* pristine monoclinic ZrO₂(1̄11), surface Zr atom (bonded to 6 O, and to O of the adsorbate; 1.3 Å below the adsorbate-free surface's top heavy atom; one of 2 alike) beside reacted acetic acid (split into C2H3O2 (on Zr) and H (on O)), coverage 0.75 per nm²: r2SCAN ΔSCF on r2SCAN+rVV10 geometries (remark: its lab check passed, but had no case like this; other products may be lower; less sure for a transition metal in a compound) Zr 3d5/2 BE shift from the substrate signal 0.09 eV, initial-state component of the Zr 3d5/2 binding energy shift with respect to the substrate line 0.01 eV, final-state component of the Zr 3d5/2 CLS (referenced to the substrate line) 0.08 eV
* gaseous tetrakis(tert-butoxo)zirconium (Zr(OtBu)4), Zr atom (bonded to 4 O), isolated molecule: r2SCAN ΔSCF on r2SCAN+rVV10 geometries (remark: its lab check passed, but lacked some of these elements; less sure for a transition metal in a compound) XPS chemical shift of Zr 3d5/2 vs. Zr bonded to 4 Cl in ZrCl₄(g) -2.91 eV, initial-state contribution to the zirconium 3d5/2 chemical shift from zirconium with 4 bonded chlorine neighbours in ZrCl₄ vapour -2.92 eV, screening contribution to the Zr 3d5/2 binding energy shift with respect to Zr bound to 4 Cl atoms in gaseous ZrCl₄ 0.01 eV